Zn2In2RhVO9 (space group C2221) | HSE06 hybrid DFT | total magnetic moment per atom 0.00 μ_B/atom
Lu₂Sc₂SiBiTe₂ (space group No. 166) | r2SCAN meta-GGA | G-modulus 41 GPa | elastic modulus (E) 102 GPa
TlCu₃S₂ (space group No. 14) | phonons at Γ and the response to a field (r2SCAN) | ε_s (AMSET input) 30.1 | effective polar-optical-phonon (POP) energy 12 meV
LiBiS₂ (space group No. 62) | r2SCAN meta-GGA | G-modulus 13 GPa | elastic modulus (E) 35 GPa
Sr₃Ag₈TiNb₃O₁₃ (space group No. 2) | r2SCAN+rVV10 | ΔH_f -2.25 eV per atom
LiNiGe (space group No. 129) | DFT (PBEsol) | compression modulus 47 GPa
lead zirconate (space group No. 14), (100)-oriented surface | r2SCAN meta-GGA | surface energy 0.05 J/m²
Sb₃AsSe₅S (space group No. 156) | r2SCAN+rVV10 | volume per atom 26.0 A^3/atom